{"formula": "amorphous In-Ga-Zn oxide (In:Ga:Zn = 1:4:1)", "case": "In atom (neighbours O at 2.05, 2.08, 2.13, 2.22, 2.33 and 2.40 Å; nearest metal Ga at 3.06 Å), defect-free, quenched sample 5", "xc": "LAK ΔSCF on r2SCAN geometries", "remark": "not checked against measurements; a learned potential made the glass", "In 3d chemical shift in binding energy, referenced to the average of all In sites in the defect-free film [eV]": 0.13}